LDA run on NbWMn2 [P4/mmm], P4/mmm order with 33% unlike pairs (remark: doubtful: it includes the strain energy of another functional's geometry) finished: energy relative to the Fm3̄m ordering = 7.500 meV per atom
r2SCAN-L run on AgHfF₆ [#123], P4/mmm order with 33% unlike pairs (remark: doubtful: it includes the strain energy of another functional's geometry) finished: energy relative to the Fm3̄m ordering = 72.69 meV per atom
r²SCAN run on GaRu₂V [#221] finished: energy relative to the Fm3̄m ordering = 52.05 meV per atom
r²SCAN run on Ba2CoOsO6 [P4/mmm], P4/mmm order with 67% unlike pairs (remark: doubtful) finished: energy relative to the Fm3̄m ordering = 11.11 meV per atom
RPA@PBEsol run on AlCo₂Zr [#123], P4/mmm order with 33% unlike pairs (remark: doubtful: it includes the strain energy of another functional's geometry) finished: energy relative to the Fm3̄m ordering = 151.5 meV per atom
r²SCAN run on SnCo₂Hf [#131] (remark: doubtful: it includes the strain energy of another functional's geometry) finished: energy relative to the Fm3̄m ordering = 203.0 meV per atom
RPA@PBEsol run on InRh₂Fe [#123], P4/mmm order with 33% unlike pairs (remark: doubtful: it includes the strain energy of another functional's geometry) finished: energy relative to the Fm3̄m ordering = 25.18 meV per atom
GGA-PBEsol run on BiPd₂Y [#123], P4/mmm order with 33% unlike pairs finished: energy relative to the Fm3̄m ordering = 101.1 meV per atom